First-principles data

## cubic ordered In<sub>0.25</sub>Al<sub>0.75</sub>P (space group P-43m, cubic), Zn<sub>Al</sub>, alloy with an ordered atomic arrangement
r2SCAN results
d<sub>min</sub>(Zn–P), q = +1: 2.38 Å
off-centre displacement of the Zn atom at charge +1: 0.04 Å